DFT results

C1 Si7 [Pmm2], +2.4% uniaxial strain parallel to [010] by mBEEF -> strain energy E<sub>s</sub> 6.419 meV per atom, σ<sub>uniaxial</sub> (tensile > 0) 4.993 GPa